Hf(OEt)4 adsorbed on amorphous SiO2 with 4.1 F per nm², coverage 0.69 × 10¹⁴ cm⁻², molecular state; RPBE-D3//r2SCAN+rVV10 (remark: not checked against measurements; one small patch, and a learned potential made the glass; counts from the monomer, though the vapour can be largely dimers; the surface is metastable, as it has a lower form); adsorption energy (negative if bound): -0.86 eV